Relaxed structures from a DFT study of WF6 adsorbed on graphite(0001)

They can include metastable forms and reference structures, such as a clean host or a free molecule. Learned potentials proposed many of the starting structures, and made any amorphous part.

A slab (C150F6W), relaxed in r2SCAN+rVV10 with the first 100 atoms held:
157
Lattice="12.2736 0 0 -6.1368 10.6293 0 0 0 28" pbc="T T F"
C 0 0 5
C 2.455 0 5
C 4.909 0 5
C 7.364 0 5
C 9.819 0 5
C 0 1.417 5
C 2.455 1.417 5
C 4.909 1.417 5
C 7.364 1.417 5
C 9.819 1.417 5
C -1.227 2.126 5
C 1.227 2.126 5
C 3.682 2.126 5
C 6.137 2.126 5
C 8.591 2.126 5
C -1.227 3.543 5
C 1.227 3.543 5
C 3.682 3.543 5
C 6.137 3.543 5
C 8.591 3.543 5
C -2.455 4.252 5
C 0 4.252 5
C 2.455 4.252 5
C 4.909 4.252 5
C 7.364 4.252 5
C -2.455 5.669 5
C 0 5.669 5
C 2.455 5.669 5
C 4.909 5.669 5
C 7.364 5.669 5
C -3.682 6.378 5
C -1.227 6.378 5
C 1.227 6.378 5
C 3.682 6.378 5
C 6.137 6.378 5
C -3.682 7.795 5
C -1.227 7.795 5
C 1.227 7.795 5
C 3.682 7.795 5
C 6.137 7.795 5
C -4.909 8.503 5
C -2.455 8.503 5
C 0 8.503 5
C 2.455 8.503 5
C 4.909 8.503 5
C -4.909 9.921 5
C -2.455 9.921 5
C 0 9.921 5
C 2.455 9.921 5
C 4.909 9.921 5
C 0 0 8.342
C 2.455 0 8.342
C 4.909 0 8.342
C 7.364 0 8.342
C 9.819 0 8.342
C 1.227 0.709 8.342
C 3.682 0.709 8.342
C 6.137 0.709 8.342
C 8.591 0.709 8.342
C 11.046 0.709 8.342
C -1.227 2.126 8.342
C 1.227 2.126 8.342
C 3.682 2.126 8.342
C 6.137 2.126 8.342
C 8.591 2.126 8.342
C 0 2.834 8.342
C 2.455 2.834 8.342
C 4.909 2.834 8.342
C 7.364 2.834 8.342
C 9.819 2.834 8.342
C -2.455 4.252 8.342
C 0 4.252 8.342
C 2.455 4.252 8.342
C 4.909 4.252 8.342
C 7.364 4.252 8.342
C -1.227 4.96 8.342
C 1.227 4.96 8.342
C 3.682 4.96 8.342
C 6.137 4.96 8.342
C 8.591 4.96 8.342
C -3.682 6.378 8.342
C -1.227 6.378 8.342
C 1.227 6.378 8.342
C 3.682 6.378 8.342
C 6.137 6.378 8.342
C -2.455 7.086 8.342
C 0 7.086 8.342
C 2.455 7.086 8.342
C 4.909 7.086 8.342
C 7.364 7.086 8.342
C -4.909 8.503 8.342
C -2.455 8.503 8.342
C 0 8.503 8.342
C 2.455 8.503 8.342
C 4.909 8.503 8.342
C -3.682 9.212 8.342
C -1.227 9.212 8.342
C 1.227 9.212 8.342
C 3.682 9.212 8.342
C 6.137 9.212 8.342
C -0.074 1.407 11.692
C 2.38 1.407 11.693
C 4.835 1.407 11.705
C 7.29 1.407 11.708
C 9.745 1.407 11.7
C 1.153 2.115 11.694
C 3.607 2.115 11.701
C 6.063 2.115 11.708
C 8.518 2.115 11.706
C 10.972 2.115 11.698
C -1.302 3.532 11.704
C 1.153 3.532 11.702
C 3.608 3.532 11.705
C 6.063 3.533 11.708
C 8.517 3.532 11.707
C -0.074 4.241 11.705
C 2.38 4.241 11.706
C 4.835 4.241 11.708
C 7.29 4.241 11.708
C 9.745 4.241 11.707
C -2.529 5.658 11.708
C -0.074 5.658 11.708
C 2.381 5.658 11.708
C 4.835 5.659 11.707
C 7.29 5.659 11.706
C -1.302 6.367 11.708
C 1.153 6.367 11.709
C 3.608 6.367 11.707
C 6.063 6.368 11.704
C 8.517 6.367 11.706
C -3.757 7.785 11.701
C -1.302 7.784 11.708
C 1.153 7.784 11.709
C 3.608 7.785 11.705
C 6.063 7.785 11.697
C -2.529 8.493 11.703
C -0.074 8.493 11.709
C 2.381 8.493 11.707
C 4.836 8.493 11.698
C 7.29 8.493 11.694
C -4.984 9.91 11.689
C -2.529 9.91 11.7
C -0.074 9.91 11.708
C 2.381 9.91 11.706
C 4.835 9.91 11.695
C -3.757 10.619 11.692
C -1.302 10.619 11.705
C 1.153 10.619 11.708
C 3.608 10.619 11.7
C 6.063 10.619 11.689
F 1.344 0.746 14.597
F 11.007 0.742 14.616
F 6.177 9.113 14.608
W -6.09 10.62 15.684
F 0.054 1.505 16.737
F -4.771 9.866 16.729
F 4.884 9.864 16.75

A slab (C150F6W), relaxed in r2SCAN+rVV10 with the first 100 atoms held:
157
Lattice="12.2736 0 0 -6.1368 10.6293 0 0 0 28" pbc="T T F"
C 0 0 5
C 2.455 0 5
C 4.909 0 5
C 7.364 0 5
C 9.819 0 5
C 0 1.417 5
C 2.455 1.417 5
C 4.909 1.417 5
C 7.364 1.417 5
C 9.819 1.417 5
C -1.227 2.126 5
C 1.227 2.126 5
C 3.682 2.126 5
C 6.137 2.126 5
C 8.591 2.126 5
C -1.227 3.543 5
C 1.227 3.543 5
C 3.682 3.543 5
C 6.137 3.543 5
C 8.591 3.543 5
C -2.455 4.252 5
C 0 4.252 5
C 2.455 4.252 5
C 4.909 4.252 5
C 7.364 4.252 5
C -2.455 5.669 5
C 0 5.669 5
C 2.455 5.669 5
C 4.909 5.669 5
C 7.364 5.669 5
C -3.682 6.378 5
C -1.227 6.378 5
C 1.227 6.378 5
C 3.682 6.378 5
C 6.137 6.378 5
C -3.682 7.795 5
C -1.227 7.795 5
C 1.227 7.795 5
C 3.682 7.795 5
C 6.137 7.795 5
C -4.909 8.503 5
C -2.455 8.503 5
C 0 8.503 5
C 2.455 8.503 5
C 4.909 8.503 5
C -4.909 9.921 5
C -2.455 9.921 5
C 0 9.921 5
C 2.455 9.921 5
C 4.909 9.921 5
C 0 0 8.342
C 2.455 0 8.342
C 4.909 0 8.342
C 7.364 0 8.342
C 9.819 0 8.342
C 1.227 0.709 8.342
C 3.682 0.709 8.342
C 6.137 0.709 8.342
C 8.591 0.709 8.342
C 11.046 0.709 8.342
C -1.227 2.126 8.342
C 1.227 2.126 8.342
C 3.682 2.126 8.342
C 6.137 2.126 8.342
C 8.591 2.126 8.342
C 0 2.834 8.342
C 2.455 2.834 8.342
C 4.909 2.834 8.342
C 7.364 2.834 8.342
C 9.819 2.834 8.342
C -2.455 4.252 8.342
C 0 4.252 8.342
C 2.455 4.252 8.342
C 4.909 4.252 8.342
C 7.364 4.252 8.342
C -1.227 4.96 8.342
C 1.227 4.96 8.342
C 3.682 4.96 8.342
C 6.137 4.96 8.342
C 8.591 4.96 8.342
C -3.682 6.378 8.342
C -1.227 6.378 8.342
C 1.227 6.378 8.342
C 3.682 6.378 8.342
C 6.137 6.378 8.342
C -2.455 7.086 8.342
C 0 7.086 8.342
C 2.455 7.086 8.342
C 4.909 7.086 8.342
C 7.364 7.086 8.342
C -4.909 8.503 8.342
C -2.455 8.503 8.342
C 0 8.503 8.342
C 2.455 8.503 8.342
C 4.909 8.503 8.342
C -3.682 9.212 8.342
C -1.227 9.212 8.342
C 1.227 9.212 8.342
C 3.682 9.212 8.342
C 6.137 9.212 8.342
C -0.049 0.164 11.7
C 2.406 0.164 11.7
C 4.86 0.164 11.711
C 7.315 0.164 11.715
C 9.77 0.164 11.71
C -0.049 1.581 11.707
C 2.405 1.581 11.706
C 4.86 1.581 11.714
C 7.315 1.581 11.716
C 9.77 1.581 11.714
C -1.276 2.289 11.712
C 1.178 2.289 11.708
C 3.632 2.289 11.712
C 6.087 2.29 11.716
C 8.543 2.29 11.716
C -1.276 3.707 11.715
C 1.178 3.706 11.714
C 3.633 3.707 11.715
C 6.087 3.707 11.716
C 8.542 3.707 11.716
C -2.504 4.416 11.715
C -0.049 4.415 11.715
C 2.405 4.415 11.715
C 4.86 4.416 11.716
C 7.315 4.416 11.715
C -2.504 5.833 11.713
C -0.049 5.833 11.716
C 2.405 5.833 11.716
C 4.86 5.833 11.713
C 7.315 5.833 11.711
C -3.731 6.542 11.708
C -1.277 6.542 11.713
C 1.178 6.541 11.716
C 3.633 6.542 11.713
C 6.088 6.542 11.708
C -3.731 7.959 11.7
C -1.277 7.959 11.71
C 1.178 7.959 11.715
C 3.633 7.959 11.71
C 6.088 7.959 11.701
C -4.959 8.667 11.696
C -2.504 8.667 11.702
C -0.049 8.667 11.713
C 2.406 8.667 11.713
C 4.86 8.667 11.702
C -4.959 10.084 11.696
C -2.504 10.084 11.703
C -0.049 10.084 11.714
C 2.406 10.084 11.713
C 4.861 10.084 11.703
F 1.248 0.912 14.637
F -3.666 9.237 14.594
F 5.996 9.334 14.597
W -4.944 10.016 15.687
F 7.271 8.482 16.708
F 2.533 0.068 16.754
F -0.082 0.174 16.761

A slab (C150F6W), relaxed in r2SCAN+rVV10 with the first 100 atoms held:
157
Lattice="12.2736 0 0 -6.1368 10.6293 0 0 0 28" pbc="T T F"
C 0 0 5
C 2.455 0 5
C 4.909 0 5
C 7.364 0 5
C 9.819 0 5
C 0 1.417 5
C 2.455 1.417 5
C 4.909 1.417 5
C 7.364 1.417 5
C 9.819 1.417 5
C -1.227 2.126 5
C 1.227 2.126 5
C 3.682 2.126 5
C 6.137 2.126 5
C 8.591 2.126 5
C -1.227 3.543 5
C 1.227 3.543 5
C 3.682 3.543 5
C 6.137 3.543 5
C 8.591 3.543 5
C -2.455 4.252 5
C 0 4.252 5
C 2.455 4.252 5
C 4.909 4.252 5
C 7.364 4.252 5
C -2.455 5.669 5
C 0 5.669 5
C 2.455 5.669 5
C 4.909 5.669 5
C 7.364 5.669 5
C -3.682 6.378 5
C -1.227 6.378 5
C 1.227 6.378 5
C 3.682 6.378 5
C 6.137 6.378 5
C -3.682 7.795 5
C -1.227 7.795 5
C 1.227 7.795 5
C 3.682 7.795 5
C 6.137 7.795 5
C -4.909 8.503 5
C -2.455 8.503 5
C 0 8.503 5
C 2.455 8.503 5
C 4.909 8.503 5
C -4.909 9.921 5
C -2.455 9.921 5
C 0 9.921 5
C 2.455 9.921 5
C 4.909 9.921 5
C 0 0 8.342
C 2.455 0 8.342
C 4.909 0 8.342
C 7.364 0 8.342
C 9.819 0 8.342
C 1.227 0.709 8.342
C 3.682 0.709 8.342
C 6.137 0.709 8.342
C 8.591 0.709 8.342
C 11.046 0.709 8.342
C -1.227 2.126 8.342
C 1.227 2.126 8.342
C 3.682 2.126 8.342
C 6.137 2.126 8.342
C 8.591 2.126 8.342
C 0 2.834 8.342
C 2.455 2.834 8.342
C 4.909 2.834 8.342
C 7.364 2.834 8.342
C 9.819 2.834 8.342
C -2.455 4.252 8.342
C 0 4.252 8.342
C 2.455 4.252 8.342
C 4.909 4.252 8.342
C 7.364 4.252 8.342
C -1.227 4.96 8.342
C 1.227 4.96 8.342
C 3.682 4.96 8.342
C 6.137 4.96 8.342
C 8.591 4.96 8.342
C -3.682 6.378 8.342
C -1.227 6.378 8.342
C 1.227 6.378 8.342
C 3.682 6.378 8.342
C 6.137 6.378 8.342
C -2.455 7.086 8.342
C 0 7.086 8.342
C 2.455 7.086 8.342
C 4.909 7.086 8.342
C 7.364 7.086 8.342
C -4.909 8.503 8.342
C -2.455 8.503 8.342
C 0 8.503 8.342
C 2.455 8.503 8.342
C 4.909 8.503 8.342
C -3.682 9.212 8.342
C -1.227 9.212 8.342
C 1.227 9.212 8.342
C 3.682 9.212 8.342
C 6.137 9.212 8.342
C 2.321 0.022 11.709
C 4.776 0.022 11.719
C 7.231 0.022 11.717
C 9.686 0.022 11.705
C 12.14 0.022 11.699
C -0.133 1.439 11.708
C 2.321 1.439 11.714
C 4.776 1.44 11.72
C 7.231 1.44 11.718
C 9.686 1.439 11.709
C 1.094 2.148 11.714
C 3.548 2.148 11.719
C 6.004 2.148 11.72
C 8.459 2.148 11.716
C 10.913 2.148 11.711
C -1.361 3.565 11.717
C 1.094 3.565 11.719
C 3.549 3.565 11.72
C 6.004 3.566 11.719
C 8.459 3.565 11.718
C -0.133 4.274 11.72
C 2.321 4.274 11.72
C 4.776 4.274 11.719
C 7.231 4.274 11.718
C 9.686 4.274 11.719
C -2.588 5.691 11.719
C -0.133 5.691 11.721
C 2.322 5.691 11.719
C 4.776 5.691 11.714
C 7.231 5.692 11.715
C -1.361 6.4 11.72
C 1.094 6.4 11.72
C 3.549 6.4 11.714
C 6.003 6.401 11.71
C 8.458 6.4 11.716
C -3.816 7.817 11.712
C -1.361 7.817 11.72
C 1.094 7.817 11.719
C 3.549 7.817 11.709
C 6.003 7.817 11.7
C -2.588 8.526 11.716
C -0.133 8.526 11.72
C 2.322 8.526 11.713
C 4.776 8.526 11.699
C 7.231 8.526 11.702
C -5.043 9.943 11.702
C -2.588 9.943 11.715
C -0.133 9.943 11.719
C 2.322 9.943 11.712
C 4.776 9.943 11.698
F 10.846 0.695 14.613
F 5.877 8.983 14.581
F 1.17 0.535 14.663
W 5.939 10.461 15.696
F 4.558 9.756 16.694
F -0.131 1.308 16.799
F -5.097 9.6 16.757

A slab (C150F6W), relaxed in r2SCAN+rVV10 with the first 100 atoms held:
157
Lattice="12.2736 0 0 -6.1368 10.6293 0 0 0 28" pbc="T T F"
C 0 0 5
C 2.455 0 5
C 4.909 0 5
C 7.364 0 5
C 9.819 0 5
C 0 1.417 5
C 2.455 1.417 5
C 4.909 1.417 5
C 7.364 1.417 5
C 9.819 1.417 5
C -1.227 2.126 5
C 1.227 2.126 5
C 3.682 2.126 5
C 6.137 2.126 5
C 8.591 2.126 5
C -1.227 3.543 5
C 1.227 3.543 5
C 3.682 3.543 5
C 6.137 3.543 5
C 8.591 3.543 5
C -2.455 4.252 5
C 0 4.252 5
C 2.455 4.252 5
C 4.909 4.252 5
C 7.364 4.252 5
C -2.455 5.669 5
C 0 5.669 5
C 2.455 5.669 5
C 4.909 5.669 5
C 7.364 5.669 5
C -3.682 6.378 5
C -1.227 6.378 5
C 1.227 6.378 5
C 3.682 6.378 5
C 6.137 6.378 5
C -3.682 7.795 5
C -1.227 7.795 5
C 1.227 7.795 5
C 3.682 7.795 5
C 6.137 7.795 5
C -4.909 8.503 5
C -2.455 8.503 5
C 0 8.503 5
C 2.455 8.503 5
C 4.909 8.503 5
C -4.909 9.921 5
C -2.455 9.921 5
C 0 9.921 5
C 2.455 9.921 5
C 4.909 9.921 5
C 0 0 8.342
C 2.455 0 8.342
C 4.909 0 8.342
C 7.364 0 8.342
C 9.819 0 8.342
C 1.227 0.709 8.342
C 3.682 0.709 8.342
C 6.137 0.709 8.342
C 8.591 0.709 8.342
C 11.046 0.709 8.342
C -1.227 2.126 8.342
C 1.227 2.126 8.342
C 3.682 2.126 8.342
C 6.137 2.126 8.342
C 8.591 2.126 8.342
C 0 2.834 8.342
C 2.455 2.834 8.342
C 4.909 2.834 8.342
C 7.364 2.834 8.342
C 9.819 2.834 8.342
C -2.455 4.252 8.342
C 0 4.252 8.342
C 2.455 4.252 8.342
C 4.909 4.252 8.342
C 7.364 4.252 8.342
C -1.227 4.96 8.342
C 1.227 4.96 8.342
C 3.682 4.96 8.342
C 6.137 4.96 8.342
C 8.591 4.96 8.342
C -3.682 6.378 8.342
C -1.227 6.378 8.342
C 1.227 6.378 8.342
C 3.682 6.378 8.342
C 6.137 6.378 8.342
C -2.455 7.086 8.342
C 0 7.086 8.342
C 2.455 7.086 8.342
C 4.909 7.086 8.342
C 7.364 7.086 8.342
C -4.909 8.503 8.342
C -2.455 8.503 8.342
C 0 8.503 8.342
C 2.455 8.503 8.342
C 4.909 8.503 8.342
C -3.682 9.212 8.342
C -1.227 9.212 8.342
C 1.227 9.212 8.342
C 3.682 9.212 8.342
C 6.137 9.212 8.342
C 0.128 0.023 11.711
C 2.583 0.023 11.706
C 5.037 0.023 11.712
C 7.492 0.023 11.717
C 9.947 0.023 11.716
C 0.128 1.44 11.715
C 2.583 1.44 11.713
C 5.037 1.44 11.715
C 7.492 1.441 11.716
C 9.947 1.441 11.716
C -1.099 2.149 11.716
C 1.355 2.149 11.715
C 3.81 2.149 11.715
C 6.265 2.149 11.716
C 8.719 2.15 11.716
C -1.099 3.567 11.714
C 1.355 3.567 11.716
C 3.81 3.567 11.716
C 6.265 3.567 11.713
C 8.72 3.567 11.712
C -2.327 4.276 11.71
C 0.128 4.275 11.714
C 2.583 4.275 11.716
C 5.038 4.275 11.713
C 7.492 4.276 11.709
C -2.327 5.693 11.702
C 0.127 5.693 11.712
C 2.583 5.693 11.716
C 5.038 5.693 11.71
C 7.492 5.693 11.701
C -3.554 6.401 11.697
C -1.1 6.401 11.705
C 1.355 6.401 11.715
C 3.81 6.401 11.713
C 6.265 6.401 11.702
C -3.554 7.818 11.696
C -1.1 7.818 11.706
C 1.355 7.818 11.715
C 3.81 7.818 11.713
C 6.265 7.818 11.701
C -4.781 8.527 11.699
C -2.327 8.527 11.701
C 0.127 8.527 11.713
C 2.583 8.527 11.716
C 5.038 8.527 11.71
C -4.781 9.944 11.705
C -2.327 9.944 11.705
C 0.128 9.944 11.714
C 2.583 9.944 11.717
C 5.038 9.944 11.713
F -2.328 6.922 14.624
F 7.34 7.057 14.605
F -3.505 9.247 14.606
W -3.599 7.747 15.689
F -4.874 8.587 16.722
F 8.577 6.244 16.751
F -2.259 8.427 16.757

A slab (C150), relaxed in r2SCAN+rVV10 with the first 100 atoms held:
150
Lattice="12.2736 0 0 -6.1368 10.6293 0 0 0 24" pbc="T T F"
C 0 0 5
C 2.455 0 5
C 4.909 0 5
C 7.364 0 5
C 9.819 0 5
C 0 1.417 5
C 2.455 1.417 5
C 4.909 1.417 5
C 7.364 1.417 5
C 9.819 1.417 5
C -1.227 2.126 5
C 1.227 2.126 5
C 3.682 2.126 5
C 6.137 2.126 5
C 8.591 2.126 5
C -1.227 3.543 5
C 1.227 3.543 5
C 3.682 3.543 5
C 6.137 3.543 5
C 8.591 3.543 5
C -2.455 4.252 5
C 0 4.252 5
C 2.455 4.252 5
C 4.909 4.252 5
C 7.364 4.252 5
C -2.455 5.669 5
C 0 5.669 5
C 2.455 5.669 5
C 4.909 5.669 5
C 7.364 5.669 5
C -3.682 6.378 5
C -1.227 6.378 5
C 1.227 6.378 5
C 3.682 6.378 5
C 6.137 6.378 5
C -3.682 7.795 5
C -1.227 7.795 5
C 1.227 7.795 5
C 3.682 7.795 5
C 6.137 7.795 5
C -4.909 8.503 5
C -2.455 8.503 5
C 0 8.503 5
C 2.455 8.503 5
C 4.909 8.503 5
C -4.909 9.921 5
C -2.455 9.921 5
C 0 9.921 5
C 2.455 9.921 5
C 4.909 9.921 5
C 0 0 8.342
C 2.455 0 8.342
C 4.909 0 8.342
C 7.364 0 8.342
C 9.819 0 8.342
C 1.227 0.709 8.342
C 3.682 0.709 8.342
C 6.137 0.709 8.342
C 8.591 0.709 8.342
C 11.046 0.709 8.342
C -1.227 2.126 8.342
C 1.227 2.126 8.342
C 3.682 2.126 8.342
C 6.137 2.126 8.342
C 8.591 2.126 8.342
C 0 2.834 8.342
C 2.455 2.834 8.342
C 4.909 2.834 8.342
C 7.364 2.834 8.342
C 9.819 2.834 8.342
C -2.455 4.252 8.342
C 0 4.252 8.342
C 2.455 4.252 8.342
C 4.909 4.252 8.342
C 7.364 4.252 8.342
C -1.227 4.96 8.342
C 1.227 4.96 8.342
C 3.682 4.96 8.342
C 6.137 4.96 8.342
C 8.591 4.96 8.342
C -3.682 6.378 8.342
C -1.227 6.378 8.342
C 1.227 6.378 8.342
C 3.682 6.378 8.342
C 6.137 6.378 8.342
C -2.455 7.086 8.342
C 0 7.086 8.342
C 2.455 7.086 8.342
C 4.909 7.086 8.342
C 7.364 7.086 8.342
C -4.909 8.503 8.342
C -2.455 8.503 8.342
C 0 8.503 8.342
C 2.455 8.503 8.342
C 4.909 8.503 8.342
C -3.682 9.212 8.342
C -1.227 9.212 8.342
C 1.227 9.212 8.342
C 3.682 9.212 8.342
C 6.137 9.212 8.342
C 0.148 1.36 11.702
C 2.602 1.36 11.702
C 5.057 1.36 11.704
C 7.512 1.36 11.704
C 9.966 1.36 11.702
C -1.08 2.069 11.702
C 1.375 2.069 11.702
C 3.83 2.069 11.703
C 6.285 2.069 11.704
C 8.739 2.069 11.703
C -1.08 3.486 11.703
C 1.375 3.486 11.703
C 3.83 3.486 11.703
C 6.285 3.486 11.704
C 8.739 3.486 11.704
C -2.307 4.195 11.704
C 0.148 4.195 11.703
C 2.603 4.195 11.703
C 5.057 4.195 11.704
C 7.512 4.195 11.704
C -2.307 5.612 11.704
C 0.148 5.612 11.704
C 2.602 5.612 11.704
C 5.057 5.612 11.703
C 7.512 5.612 11.704
C -3.534 6.321 11.704
C -1.08 6.321 11.704
C 1.375 6.321 11.704
C 3.83 6.321 11.703
C 6.285 6.321 11.703
C -3.534 7.738 11.703
C -1.08 7.738 11.704
C 1.375 7.738 11.704
C 3.83 7.738 11.703
C 6.284 7.738 11.702
C -4.762 8.446 11.702
C -2.307 8.446 11.704
C 0.148 8.446 11.704
C 2.602 8.446 11.703
C 5.057 8.447 11.702
C -4.762 9.864 11.702
C -2.307 9.864 11.703
C 0.148 9.864 11.704
C 2.602 9.864 11.703
C 5.057 9.864 11.702
C -5.989 10.572 11.702
C -3.534 10.572 11.702
C -1.08 10.572 11.704
C 1.375 10.572 11.704
C 3.83 10.572 11.702
